With r²SCAN, we obtain for the (11-20) surface of WO3 (space group R-3c) (ending in half a plane of W over O) a surface energy of 0.7 J/m2.
With HSE, we obtain for silicon-site aluminum adjacent to nitrogen-site carbon (AlSi–CN) in sinoite (disilicon dinitride oxide) a metastable transition level above valence band (+1/0) of 0.67 eV and a metastable transition level below conduction band (+1/0) of 5.94 eV.